{"formula": "KRuO3 (potassium ruthenium oxide)", "sg": "Pm-3m", "xc": "r2SCAN meta-GGA", "largest local moment [μ_B]": 1.22, "saturation magnetization [T]": 0.00, "FM stabilisation energy against the most favourable competing order [meV per magnetic atom]": -209}